| Compound | Symmetry | Case | experiment | Theory | Remark | Result |
|---|---|---|---|---|---|---|
| KSrRhH6 | F-43m | +3% biaxial strain in the (110) plane | - | r2SCAN meta-GGA | - | total (electronic + ionic) dielectric constant 8.5 |
| trigonal NiPtSi | P3m1, No. 156 | - | - | WC | - | electronic density of states near the Fermi level (within about 0.2 eV) 0.381 states/eV per atom |
| cubic AlCa2O6V | Fm-3m, No. 225 | - | - | PBE0-1/3 | - | theoretical Eg^dir 4.087 eV |
| alpha-B | - | uniaxial [11-20] strain of +0.75% | unstrained B (phase not stated): thermal conductivity 27 W/(m K) (near room temperature); unstrained B (rhombohedral, R-3m): thermal conductivity 27 W/(m K) (298 K); unstrained B (β-rhombohedral, R-3m): thermal conductivity 0.276 W/(cm K) (polycrystal, 300 K, recommended value, high purity) | PET-OMAD-S (machine-learned potential) | - | average κL at room temperature 118.6 W/(m·K); lattice thermal conductivity perpendicular to the c axis at room temperature 102.5 W/(m·K); lattice thermal conductivity κL along c at room temperature 150.7 W/(m·K); average lattice thermal conductivity of the isotopically pure crystal at room temperature 144.1 W/(m·K) |
| Mg2Zr3TiO10 | Cm | - | - | DD-r²SCANH | - | theoretical band gap Eg 6.26 eV |
| tetragonal NbW | P42/mmc, No. 131 | fixed WMo cell | - | DFT (PBEsol) | - | electron-phonon resistivity at 300 K 43.5 μΩ-cm |
| tetragonal N3Sc2Zr | I4/mmm, No. 139 | - | - | DFT (PBEsol) | - | theoretical band gap Eg 0.00 eV |
| rhombohedral Cd2In2O5 | R3m, No. 160 | - | - | HSE06 hybrid DFT | - | ρ 6.739 g cm⁻³; mean distance to the closest neighbouring atom 2.155 Å; lattice parameter a 3.536 Å; unit cell dimension c 36.49 Å; average of the 4 shortest interatomic distances from the Cd site 2.181 Å |
| tetragonal Bi3O2S3 | I4/mmm, No. 139 | +0.8% (001) biaxial strain | - | PET-OMat-S+D3(BJ) (machine-learned potential) | - | strain-induced change in total energy 1.514 meV/atom; mean in-plane stress σ∥ (positive = tensile) 1.496 GPa |
| Hf3ZrO8 | P1 | - | - | DFT (PBEsol) | - | total (electronic + ionic) dielectric constant 23.2 |
| orthorhombic CuH3Sr | Cmc21, No. 36 | - | - | DFT (PBEsol) | - | direction-averaged hole mass mh (harmonic mean) 0.405 m0; shear modulus (VRH average) 23.16 GPa; modulus of elasticity (Hill average) 59.65 GPa; ν_VRH 0.288; vL (polycrystal) 4.248 km s⁻¹ |
| monoclinic BrFr2I3Tl2 | Pm, No. 6 | uniaxial [001] strain of +1% | - | r2SCAN meta-GGA | - | atomic volume 50.3 Å³/atom |
| tetragonal CuHfMo | P4/nmm, No. 129 | - | - | AM05 | - | atomic volume 15.7 Å³/atom |
| AlBN2 | Pm | - | - | DFT-LDA | - | theoretical band gap Eg 1.36 eV |
| monoclinic BiLaNa2S2Te2 | P2/m, No. 10 | - | - | PET-OMat-S (machine-learned potential) | - | elastic Debye temperature θD 204.6 K |
| tetragonal SiTiZn2 | P4/mmm, No. 123 | - | - | HSE06 hybrid DFT | - | single-crystal elastic constant C13 66.38 GPa; single-crystal elastic constant C33 217.5 GPa; single-crystal elastic constant C44 84.80 GPa; ν_VRH 0.230; vL (polycrystal) 6.203 km s⁻¹; isotropic aggregate VS 3.674 km s⁻¹ |
| orthorhombic CuTa | Pmmn, No. 59 | - | - | PET-MAD-S 1.6 (machine-learned potential) | doubtful: it relaxed to a cell whose proportions differ from the given one's by over 8% | bulk modulus K 166 GPa |
| orthorhombic GaLaNi4 | Cmmm, No. 65 | - | - | DFT-LDA | - | electronic density of states near the Fermi level (within about 0.2 eV) 0.426 states/eV per atom |
| tetragonal AuNiTa2 | P4mm, No. 99 | - | - | DFT (PBEsol) | - | atomic volume 15.7 Å³/atom |
| rhombohedral GeSSc2Te3 | R3m, No. 160 | +1% (0001) biaxial strain | - | rev-vdW-DF2 | - | theoretical band gap Eg 0.00 eV |
| CdZnAl3InO8 | Cm | - | - | SevenNet-l3i5 (machine-learned potential) | - | shear modulus (VRH average) 36.39 GPa; modulus of elasticity (Hill average) 101.4 GPa; max. Γ phonon freq. (computed cell) 750.1 cm⁻¹; formation energy referenced to the R3m phases of CdZnIn4O8 and CdZnAl4O8 54.45 meV/atom; ν_VRH 0.394; vL (polycrystal) 6.278 km s⁻¹ |
| ZrNb2MoS8 | P3m1 | - | - | rVV10 | - | single-crystal elastic constant C33 52.15 GPa; single-crystal elastic constant C44 5.82 GPa; largest local magnetic moment (spin contribution) 0.336 Bohr magnetons; ν_VRH 0.308 |
| monoclinic ordered Ga0.5Al0.5Sb | P2/m, No. 10 | - | - | HISS | - | theoretical Eg^dir 0.699 eV |
| Ga2AlP3 | P3m1 | - | - | HSE06 hybrid DFT | without LO-TO splitting | top zone-centre optical mode 473 cm⁻¹ |
| monoclinic Ag2Ga2S3Te | C2, No. 5 | -1.5% (010) biaxial strain | - | OFR2 | - | atomic volume 22.7 Å³/atom |
| tetragonal Fe2Pd3Zn | P4/mmm, No. 123 | - | - | HSE06 hybrid DFT | doubtful: the run may have ended in a false, metastable or unconverged electronic or spin state | lowest zone-centre optic mode frequency (negative when imaginary) -192.0 cm⁻¹ |
| rhombohedral Cu2InSn4 | R-3m, No. 166 | +1% (11-20) biaxial strain | - | PET-OMAD-S (machine-learned potential) | without LO-TO splitting | top zone-centre optical mode 152 cm⁻¹ |
| BaAg2SnS2Se2 | C2 | -1% biaxial strain in the (001) plane | - | r2SCAN meta-GGA | without LO-TO splitting | top zone-centre optical mode 339 cm⁻¹ |
| tetragonal AlBaCuSi2 | I-4m2, No. 119 | uniaxial [001] strain of -0.8% | - | HSE06 hybrid DFT | without LO-TO splitting | top zone-centre optical mode 379 cm⁻¹ |
| tetragonal In2O6Sr3 | I4/mmm, No. 139 | fixed Sr3Ga2O6 cell | - | DFT (PBEsol) | - | theoretical Eg^dir 2.594 eV |
| rhombohedral FMgNSr | R3m, No. 160 | - | - | DFT (PBEsol) | doubtful: the cell is unstable against strain in DFT | single-crystal elastic constant C11 126.9 GPa; single-crystal elastic constant C12 24.70 GPa; single-crystal elastic constant C13 -11.47 GPa; single-crystal elastic constant C33 21.18 GPa; single-crystal elastic constant C44 -19.03 GPa |
| tetragonal GeHfRu4Zn2 | P4/mmm, No. 123 | - | - | rSCAN | - | formation energy -0.33 eV per atom |